Computed values

Crystal & Space group & System & experimental value & Functional & Remark & Computed bandgap energy [eV] \\
\hline
S & C2/c & at 4 GPa & S (Fddd) at ambient pressure: band gap = 2.6 eV (300 K) & PBEsol+D3 & - & 1.79 \\
GaIn3AlN5 & R3m & on the lattice of ScIn3AlN5 & - & r2SCAN-L & doubtful: the gap is so narrow that the bands may be crossed or inverted & 0.11 \\